Q: What does DFT-PBEsol give for the band of the C-H stretch of CH bonded to two C and Ru (5 modes per cell) at the reacting site before the step O-Ru(C5H5)(CO)2* + H2O → O-Ru(OH)(CO)2* + CpH (earlier: RuCpEt(CO)2 binds at O-H and loses Et as C2H6) on α-cristobalite SiO2(101) with 4.9 single silanols per nm² (1.6 nm² cell) (remark: such values missed their lab check in r2SCAN+rVV10)?
A: The intensity-weighted harmonic frequency ΣI_iω_i/ΣI_i is 3158 1/cm.